amorphous oxide of In and Ga in the atomic ratio 2:1, O atom (bonded to 2 In and 1 Ga; 2.84 Å from the defect) at an O vacancy holding two H (charge +2; as one H on metal and a hydroxyl; the missing O was bonded to 1 In and 2 Ga; nearest metals Ga at 1.8 Å, Ga at 2.0 Å, In at 2.6 Å, In at 3.3 Å and In at 3.3 Å)
functional: r²SCAN
remark: such values missed their lab check; a learned potential made the glass; includes a lasting rearrangement of the glass
¹⁷O C_Q: 3.30 MHz
electric-field-gradient (EFG) asymmetry η: 0.15

amorphous oxide of Ga and Zn in the atomic ratio 1:2, O atom (bonded to 4 Zn; 3.68 Å from the defect) at an O vacancy holding one H (charge -1; as H on metal; the missing O was bonded to 1 Ga and 3 Zn; nearest metals Zn at 1.8 Å, Zn at 1.9 Å, Ga at 2.3 Å, Zn at 2.4 Å and Zn at 3.3 Å)
functional: HSE06 on r²SCAN geometries
remark: such values missed their lab check; a learned potential made the glass; metals trap two of the electrons, and in HSE06 such forms are almost never as stable as charge +1; includes a lasting rearrangement of the glass
¹⁷O C_Q: 2.68 MHz

amorphous InGaZnO4 (cooled at 3 K/ps), O atom (bonded to 1 In, 1 Ga and 1 Zn; 2.93 Å from the defect) at an O vacancy holding one H (charge -1; as H on metal; the missing O was bonded to 2 In and 1 Zn; nearest metals In at 1.8 Å, In at 1.9 Å, Zn at 2.2 Å, Ga at 3.3 Å and Zn at 3.5 Å)
functional: LAK on r²SCAN geometries
remark: such values missed their lab check; a learned potential made the glass; it may ionize in a larger cell; metals trap two of the electrons, and in HSE06 such forms are almost never as stable as charge +1
¹⁷O C_Q: 5.21 MHz

amorphous oxide of In and Zn in the atomic ratio 1:2, O atom (bonded to 2 In and 1 Zn; 3.07 Å from the defect) at interstitial H (charge -1; as H on metal; nearest metals In at 1.9 Å, Zn at 2.0 Å, In at 2.2 Å, In at 3.2 Å and In at 3.2 Å)
functional: HSE06 on r²SCAN geometries
remark: such values missed their lab check; a learned potential made the glass; usually not the lowest form at this charge; the sign means little, as η is near 1
¹⁷O C_Q: -4.31 MHz

amorphous In-Ga-Zn oxide (In:Ga:Zn = 3:2:1), O atom (neighbours Ga at 1.92 Å (which has 4 O), Ga at 1.96 Å (4 O), Ga at 1.97 Å (4 O), In at 2.45 Å (6 O); 2.22 Å from the defect) at an O vacancy (charge +2; the missing O was bonded to 1 In and 2 Ga; nearest metals Ga at 1.9 Å, Ga at 2.1 Å, In at 2.1 Å, In at 3.3 Å and Ga at 3.5 Å)
functional: LAK on r²SCAN geometries
remark: such values missed their lab check; a learned potential made the glass; includes a lasting rearrangement of the glass
¹⁷O C_Q: 2.85 MHz
electric-field-gradient (EFG) asymmetry η: 0.21

amorphous oxide of In and Ga in the atomic ratio 1:1, O atom (of a hydroxyl; neighbours Ga at 1.94 Å (which has 6 O), In at 2.09 Å (4 O); H at 1.002 Å; 1.0 Å from the defect) at interstitial H (charge -1; as a hydroxyl; nearest metals Ga at 2.3 Å, In at 2.6 Å, In at 2.7 Å, Ga at 2.7 Å and Ga at 2.7 Å)
functional: r²SCAN
remark: such values missed their lab check; a learned potential made the glass; metals trap two of the electrons, and in HSE06 such forms are almost never as stable as charge +1; includes a lasting rearrangement of the glass
¹⁷O C_Q: 6.82 MHz
electric-field-gradient (EFG) asymmetry η: 0.16

amorphous oxide of Ga and Zn in the atomic ratio 5:1, O atom (bonded to 3 Ga at 1.82 to 1.95 Å) (the lower in coupling of 2 such), undefected host, quenched structure no. 3
functional: r²SCAN with semicore states
remark: such values missed their lab check; a learned potential made the glass
¹⁷O C_Q: 5.63 MHz

amorphous oxide of Ga and Zn in the atomic ratio 1:5, O atom (bonded to 1 Ga and 2 Zn; 3.39 Å from the defect) at an O vacancy holding one H (charge -1; as H on metal; the missing O was bonded to 2 Ga and 1 Zn; nearest metals Ga at 1.4 Å, Ga at 1.6 Å, Zn at 1.7 Å, Zn at 3.2 Å and Zn at 3.3 Å)
functional: LAK on r²SCAN geometries
remark: such values missed their lab check; a learned potential made the glass; it may ionize in a larger cell; metals trap two of the electrons, and in HSE06 such forms are almost never as stable as charge +1
¹⁷O C_Q: 3.31 MHz